First-principles data

Crystal  Symmetry  Case  Theory  Remark  Result
hydroxylated β-Ga2O3(010), with 5.8 terminal OH and 5.8 bridging OH per nm², after adsorbing 4.4 HCl per nm²  -  1.37 nm² cell  r2SCAN+rVV10  from a provisional projection  initial mean ICOHP of intact Ga–O backbonds, surface Ga later bonded to 1 added Cl -4.82 eV; mean ICOHP per intact Ga–O back bond in the modified surface, surface Ga carrying 1 added Cl -4.65 eV
gas-phase dissociation Mo(CO)(PMe3) → Mo(PMe3) + CO  -  -  r2SCAN-D4//ωB97X-D3(BJ)  not checked against measurements; a ground state's spin is unsure  bond dissociation energy D_0 1.87 eV
cubic Al  Fm-3m, no. 225  Te_Al at the unstable stacking fault along the 1/6[11-2] slip path on (111)  PBEsol on r2SCAN geometries  not checked against measurements  segregation energy at the site closest to the fault plane (negative = bound) -0.231 eV
antipolar orthorhombic (Pbca) HfO2 with Be on 9.38% of the cation sites and compensating vacancies on 4.69% of the O sites  -  stress-free, one quasi-random Hf29Be3O61 cell  HSE06 on r2SCAN+rVV10 geometries  not checked against measurements  theoretical band-gap energy (counting any defect levels) 5.63 eV
gaseous ZrFCl3  -  name: trichlorofluorozirconium  ωB97M-V//ωB97X-D3(BJ)  -  cation relaxation energy (E_relaxed − E_neutral geometry) -0.70 eV; energy change of the anion on relaxation from the neutral geometry -0.68 eV
HfSiO4  I41/amd  vacancy of O next to interstitial H, in its lowest form at each charge  HSE06  the supercell may bias an open shell's anisotropy; a doubtful electronic state; not checked against measurements  formation enthalpy change ΔHf of the defect (q = -2, EF = E_VBM) at -1.5% hydrostatic volumetric strain 35 meV; formation enthalpy change ΔHf of the defect (q = -2, EF = E_VBM) at +1.5% hydrostatic volumetric strain -65 meV; change in defect formation energy at -2% biaxial strain in the (001) plane for charge state -2, with the Fermi level at the VBM -142 meV; change in defect formation energy at +2% biaxial strain in the (001) plane for charge state -2, with the Fermi level at the VBM -40 meV; change in defect formation energy at -1% strain under uniaxial stress along [100] for charge state -2, most favorable orientation, Fermi level at the VBM -68 meV; change in defect formation energy at +1% strain under uniaxial stress along [100] for charge state -2, most favorable orientation, Fermi level at the VBM -33 meV
gaseous BCl2(NEtMe)  -  -  PBE0-D3(BJ)  -  dipole moment 3.20 D; HOMO energy level -7.49 eV; theoretical H-L gap 7.20 eV; vibrational zero-point energy 312.5 kJ/mol; standard molar entropy at 298 K 391 J/(mol K); ω of the strongest IR band (harmonic) 952 cm⁻¹
the reaction CuI* → Cu* + I* on Al-terminated θ-CuAl2(001) precovered with 10.9 Al per nm²  -  1.46 nm² cell  r2SCAN+rVV10//rev-vdW-DF2  the same calculation in rev-vdW-DF2 missed its lab check on clean surfaces' barriers; an adsorbed state may be short-lived; it may split as it lands; the saddle has no imaginary mode on a rigid slab  activation energy from the adsorbed reactant 0.11 eV
low-cristobalite SiO2 (101) facet terminated by single silanols at 4.9/nm²  -  Hf atom (in C7H12HfNS; bonded to N, 5 C and S, and to O of the surface) of the adsorbed product of the step O-Hf(C5H5)(NMe2)2* + H2S → O-Hf(C5H5)(NMe2)(SH)* + HNMe2 (earlier: HfCp(NMe2)3 binds at O-H and loses NMe2 as HNMe2), coverage 0.61 × 10¹⁴ cm⁻²  r2SCAN+rVV10  the product may have lower forms  Hf–N bond length 2.02 Å; shortest Hf–C bond length 2.46 Å; Hf-C bond length (max) 2.55 Å; Hf–S bond length 2.47 Å; hafnium–oxygen bond distance to the surface 1.95 Å; vertical distance above the highest heavy atom of the adsorbate-free surface 1.6 Å
H-precovered AlN(0001)  -  reaction GeH4(g) + H* → GeH3* + H2(g) (exchange with a surface group; the molecule's H atom bonds to the surface group's H atom, and the rest of the molecule stays on the surface) at a surface Al atom, three-quarters of the surface atoms H-terminated, A = 1.00 nm² per cell  RPBE//r2SCAN+rVV10  not checked against measurements  adsorption energy before reaction, E(adsorbed) − E(separated) -0.37 eV; reaction energy after desorption of the gaseous product, relative to the separated reactants -0.36 eV; energy of reaction from isolated reactants to adsorbed products, before any product desorbs -0.49 eV; desorption energy E_des (gaseous product) 0.13 eV
the gas-phase dissociative ionization e⁻ + ZrHF2 → ZrHF⁺ + F + 2 e⁻  -  -  PBE0-D3(BJ)//ωB97X-D3(BJ)  not checked against measurements  Eth (thermochemical, 0 K) 13.84 eV
reaction Ru(PhEt)(chd)* → Ru(PhEt)* + chd* on Ru(0001) precovered with 10.1 H per nm²  -  1.59 nm² cell, PhEt: ethylbenzene, chd: 1,3-cyclohexadiene  RPBE//rev-vdW-DF2  the search may have missed a lower arrangement of the layer; only an estimate, as no saddle converged; the reactant is unbound in this method, so this means little  activation energy from the adsorbed reactant 3.03 eV
isolated neutral Y–Pd atom pair  -  lowest-lying state found, classical elastic scattering, repulsive part of the interaction, vs. relative kinetic energy  scalar-relativistic LDA  not checked against measurements  transport cross section at 100 eV 4.54 Å²; transport cross section at 300 eV 3.01 Å²; transport cross section at 1000 eV 1.75 Å²; transport cross section at 3000 eV 0.925 Å²
one adsorbed Mo atom on a (111)-oriented Ir substrate compressed by 3% along both in-plane directions  -  -  RPBE  not checked against measurements  lowest hopping diffusion barrier 0.457 eV
H-precovered GaN(0001)  -  reaction H* + H* → H2(g) (recombinative desorption) at two neighbouring top atoms (Al-H and Ga-H), three-quarters of the surface atoms H-terminated, A = 1.05 nm² per cell  r2SCAN+rVV10  -  net Bader charge of the reacting Ga atom at the saddle point 0.69 e; net Bader charge of the reacting Al atom at the saddle point 2.47 e
EtOH adsorbed on Si(100)-(2×1), with one F on each dimer atom  -  non-dissociative adsorption, θ = 0.85 nm⁻²  rev-vdW-DF2//r2SCAN+rVV10  not checked against measurements  binding energy to the surface (negative if bound) -0.54 eV